* amorphous Si81K13Ti6 oxide: r2SCAN+rVV10 (remark: a learned potential made the glass; the cells have voids) dens. 2.32 g/cm3